In experiments on KIO3 (P1), the optical gap is 4.02 eV (single crystal, 298 K, optical absorption edge). monoclinic potassium iodate (No. 8) was studied in DD-r2SCANH with spin-orbit coupling, where its theoretical energy band gap equals 5.3 eV.
ScBe (Pm-3m) was studied in isotropic Eliashberg theory in PBEsol, where its isotropic Migdal–Eliashberg critical temperature equals 2.3 K.